| Formula | Symmetry | Case | Theory | Remark | Volumetric strain [%] |
|---|---|---|---|---|---|
| C2F6Se | P2_1/m, monoclinic | under an applied pressure of 4.5 GPa | HSE06+D3 | doubtful: two programs disagree under rev-vdW-DF2 | -20.30 |